First-principles data

SrCaSn2O6 (#26), (010) surface plane | DFT (r2SCAN) | surface energy σ 1.36 J/m2
CsNaCaI4 (#62) | DFT (r2SCAN) | crystallographic density Dx 3.88 g/cm³ | cohesive energy per atom 3.00 eV atom⁻¹
Au2SnGe (#59) | DFT (r2SCAN) | enthalpy of formation 0.00 eV atom⁻¹
Sr2B6O11 (P-1) | hybrid DFT (HSE06) | calculated E_gap 6.71 eV
Cu3Hf2Nb2O12 (Pn-3) | r²SCAN+U | bulk modulus B 223 GPa
Ba4Ir6O19 (#197), wavelength: 633, thickness: 10 | r²SCAN, for the best-conducting or the mean polarisation (remark: above a zero of ε1 at 0.27 eV that is too damped to count) | lowest plasmon energy ħω_p (highest-conductivity or averaged polarization) 2.10 eV
Sc2SnSe4 (#62) | r²SCAN+rVV10 | enthalpy of formation -1.52 eV atom⁻¹
Hf2CN (#141), (100) surface plane | DFT (r2SCAN) | surface energy σ 1.79 J/m2